Crystal, System, Theory, Remark, Initial-state In 3d binding-energy shift with respect to the In_Ge defect with charge -1 [eV]
Ge, "indium–vacancy pair, at the measured lattice, charge -1, atom: In with 6 Ge at 2.83 to 2.88 Å, part of the defect", r2SCAN ΔSCF, "such values missed their lab check, which had only other elements; the ground state's spin is unsure; one k-point can split like atoms by about 0.3 eV", 0.45